Calculated properties

(100) Zr2TiN surface in Immm, slab thickness = 6.6 Å by DFT-r2SCAN => density of states within about 0.2 eV of the Fermi level 1.048 states/eV per atom
Y5Ir2, (001)-oriented film, approximately 7 Å thick, with Cu on the outermost Ir sites by DFT-r2SCAN => density of states within about 0.2 eV of the Fermi level 1.162 states/eV per atom
(110) RhPd5 surface in P4/mmm, slab thickness = 7.7 Å by DFT-HSE06 (remark: doubtful) => density of states within about 0.2 eV of the Fermi level 1.054 states/eV per atom
ScCuB in Cmcm by DFT-r2SCAN => density of states within about 0.2 eV of the Fermi level 0.326 states/eV per atom